Task: estimate the derived from r²SCAN, and from the RPA on the lowest face (on RPBE's orbitals, with r²SCAN's relaxation) result for trigonal MoNbTi (space group P3m1, No. 156).
Answer: shear modulus–atomic spacing product normalised to the RPA surface energy γ_RPA 4.7